Calculated properties

YScIn2N4 in Imma, Imma order with 46% unlike pairs; DFT-PBEsol; energy of formation: -0.87 eV/atom
AlGaIn2Se6 in R3; DFT-PBEsol; energy of formation: -0.54 eV/atom
SiGe5N8 in Cc; DFT-r2SCAN; energy of formation: -0.35 eV/atom
Ta2O5 in C2/m; DFT-r2SCAN (remark: doubtful: it includes the strain energy of another functional's geometry); energy of formation: -3.10 eV/atom; vs experiment: Ta2O5 (β): formation enthalpy -489 kcal/mol, or -3.029 eV/atom (powder, 298.15 K, combustion bomb calorimetry)
MoW2Nb2S10, 2D sheet; PET-MAD-S 1.6 (machine-learned potential); energy of formation: -1.06 eV/atom
layered perovskite Sr2MoO4 in I4/mmm; DFT-PBE; energy of formation: -2.63 eV/atom
Eu4Fe3B6 in R-3m; PBE+U; energy of formation: -0.08 eV/atom
MoW in R-3m; PET-OMat-S (machine-learned potential); energy of formation: -0.01 eV/atom
RuNi2Cd in Fm-3m; vdW-DF; energy of formation: 0.26 eV/atom
MoSnSe2Te2 in P-6m2; optB88-vdW; energy of formation: -0.22 eV/atom
K2TaNbO6 in Amm2; DFT-PBEsol; energy of formation: -2.46 eV/atom
Zn2CdMg3Te6 in Pm; DFT-PBE; energy of formation: -0.65 eV/atom
NbSiGeC in R3m; PET-OMAD-S (machine-learned potential); energy of formation: 0.28 eV/atom
ZnCd4Te5 in R3m; PET-MAD-S 1.6 (machine-learned potential); energy of formation: -0.57 eV/atom
W2TiCN2 in P-6m2; DFT-PBE (remark: doubtful: it includes the strain energy of another functional's geometry); energy of formation: -0.90 eV/atom
Ga2AlAs2Sb in P3m1; DFT-PBE; energy of formation: -0.29 eV/atom
GaAl3Sb4 in Pmm2; DFT (LDA) (remark: doubtful: it includes the strain energy of another functional's geometry); energy of formation: 0.11 eV/atom
K5RbBr6 in C2/m; DFT-PBEsol; energy of formation: -1.86 eV/atom
CaB6 in Pm-3m; DFT (LDA); energy of formation: -0.39 eV/atom; vs experiment: formation enthalpy -28.6 kcal/mol (298 K)
NbHf2N3 in Cmcm; DFT-r2SCAN; energy of formation: -1.73 eV/atom
Cs2AuLuI6 in P4/mmm; DFT-r2SCAN; energy of formation: -1.43 eV/atom
NiRu2 in P-62m; TPSS; energy of formation: 0.12 eV/atom
FeRuSe4 in P2/m; WC; energy of formation: -0.38 eV/atom
SnInAgMg in F-43m; DFT-PBEsol; energy of formation: 0.01 eV/atom
SnSi7C8 in P3m1; DFT-PBE; energy of formation: -0.06 eV/atom
BeBr2 in P3121; DFT-PBEsol; energy of formation: -1.11 eV/atom; vs experiment: BeBr2 (Ibam): formation enthalpy -353.7 kJ/mol (298 K)
AlSbP2Br2 in P2/m; DFT-PBE; energy of formation: -0.20 eV/atom
SnSrS3 in P63mc; DFT-r2SCAN; energy of formation: -1.12 eV/atom
Ru4Ge3Si in R3; DFT-PBE; energy of formation: -0.34 eV/atom
GeBiSbSe4 in R3m; r²SCAN+rVV10 (remark: doubtful: it includes the strain energy of another functional's geometry); energy of formation: -0.30 eV/atom
VTaTi2Si4 in Pmm2; revPBE (remark: doubtful: it includes the strain energy of another functional's geometry); energy of formation: -0.36 eV/atom
WNbGe2Si2 in Amm2; DFT-PBE; energy of formation: -0.24 eV/atom